Calculated properties

DD-r2SCANH+SOC run on monoclinic PbZn5S4Te2 [Cm, #8], in the HgZn5S4Te2 lattice finished: calculated Eg = 2.29 eV
sX-LDA run on Hg3SSeTe [Imm2] finished: calculated Eg = 0.00 eV